First-principles data

Task: estimate the GGA-PBEsol result for Rh replacing Ti in C54-titanium disilicide (x_Rh = 12.5%).
Answer: density of states N(E) averaged over approximately E_F ± 0.4 eV 0.392 states/eV per atom

Task: estimate the N12 result for a (11-20)-oriented surface of ScInAl (space group #187) (t_film = 7.0 Å).
Answer: surface formation energy 1.2 J/m2

Task: estimate the HSE result for MgLa2HfO6 (space group #148).
Answer: calculated direct gap E_g,dir 6.371 eV and reciprocal of the direction-averaged inverse hole effective mass 1.049 m₀

Task: estimate the sX-LDA result for TiSi2C3 (space group #156).
Answer: calculated E_gap 1.6 eV